Calculated properties

At the HSE level, ordered Sc0.5Ga0.5N (P3m1, no. 156) (+3% biaxial strain in the (0001) plane) shows a computed VBM–CBM gap of 2.66 eV.
According to GLLB-SC, NaCl-type barium sulfide has a computed VBM–CBM gap of 4.55 eV. Experimentally, it has a band gap of 3.8 eV (rock salt).